TASK run on V_O plus 2 N replacing 2 neighboring O, near the a-SiO2/a-InGaZnO4 heterointerface, distance from interface 2 into the amorphous InGaZnO4: 0.7 Å (remark: one site in one model; shallow levels aren't counted; its depth differs with its charge) finished: stable defect charge at EF − EV = 0, with EV that of a-InGaZnO4 = 2 e, equilibrium charge state at EF = EC in a-InGaZnO4 = -2 e